r²SCAN+rVV10 run on (2×1)-reconstructed Si(100) surface with each dimer atom capped by one Br, O atom (in Cl2MoO2; bonded to Mo) of reacted MoO2Cl2 (turned into BrCl2MoO2 (with Br from the slab, on Si)), adsorbed at a surface density of 0.85 × 10¹⁴ per cm² (remark: other products may be lower) finished: bond length O-Mo = 1.65 Å, height above the adsorbate-free surface's top heavy atom = 1.3 Å
r²SCAN+rVV10 run on hydroxylated (001) face of monoclinic-phase HfO₂ bearing 7.6 bridging OH groups per square nanometer, O atom (in MoO2; bonded to Mo) of the adsorbed product of the step O-H* + O-MoO2Cl* → (O)2MoO2* + HCl (earlier: MoO2Cl2 binds at O-H and loses Cl as HCl), adsorbed at a surface density of 0.95 × 10¹⁴ per cm² (remark: the product may have lower forms) finished: bond length O-Mo = 1.68 Å, height above the adsorbate-free surface's top heavy atom = 2.3 Å
r²SCAN+rVV10 run on bare Ge(100), with buckled dimers (p(2×2)), O atom (bonded to Mo) of intact adsorbed MoOCl4, coverage 0.78 per nm² (remark: at best metastable, as a reacted form is lower) finished: bond length O-Mo = 1.63 Å, height above the adsorbate-free surface's top heavy atom = 3.5 Å